crystal, space group, case, functional, remark, result
SnGeO2, Pmc21, -, DFT (LDA), doubtful: it includes the strain energy of another functional's geometry, formation energy -1.37 eV per atom
tetragonal AsGa2N, #115, -, DFT (PBEsol), -, density 5.779 g/cm3; average nearest-neighbor distance 2.133 Å; length of lattice vector a 3.589 Å; c 5.096 Å; avg. NN distance at the As site (4 neighbors) 2.369 Å
δ-Al3Pd2, -, "biaxial ε_∥ = -3%, (11-20) plane", DFT (PBEsol), doubtful, strain energy E_s 26.05 meV/atom
monoclinic ordered Hf0.5Zr0.5O2, #7, "+1.5% biaxial strain in (100), no Poisson relaxation", DFT (PBE), -, mean in-plane stress σ_∥ (positive = tensile) 6.546 GPa
B2 cobalt aluminide, #221, "biaxial ε_∥ = -2%, (001) plane", DFT (PBEsol), -, volume per atom 11.1 Å³ per atom
PbY2ZrO6, R32, -, DFT (PBEsol), -, m_e* 0.94 m_0
cubic InLi, #227, -, optB88-vdW, -, formation energy -0.27 eV per atom
orthorhombic ordered Sn0.75Si0.25O2, #65, -, WC, -, "calculated direct gap E_g,dir 0.889 eV"